{"compound": "Hf2AlC", "space_group": "R-3m, #166", "system": "cell parameters taken from Hf2GaC", "method": "hybrid DFT (HSE06)", "theoretical band gap [eV]": 0.00}
{"compound": "Li3AsSe3S", "space_group": "Cm, #8", "system": "cell parameters taken from Li3SbSe3S", "method": "hybrid DFT (HSE06)", "theoretical band gap [eV]": 2.47}